First-principles data

| Compound | Symmetry | Case | Functional | Remark | Defect formation energy [eV] |
|---|---|---|---|---|---|
| La2IrNi4Sb3 | P-4m2 | neutral Ni-on-Sb antisite (4-fold site), 30-atom cell, from the pure elements | HSE06 | doubtful: it includes the strain energy of another functional's geometry | 1.81 |
| cubic CrMnCoSi | No. 216 | neutral Va_Cr, 32-atom supercell, elemental reference states | r2SCAN+rVV10 | doubtful: the run may have ended in a false, metastable or unconverged electronic or spin state | -2.37 |
| tetragonal Ca5Sn2Sb | No. 140 | neutral O_i, 32-atom supercell, elemental reference states | SevenNet-0 (machine-learned potential) | - | -5.26 |
| CdZn2Se3 | - | neutral Zn-on-Cd antisite in a sheet, 36-atom cell, from the pure elements | r²SCAN | - | -0.31 |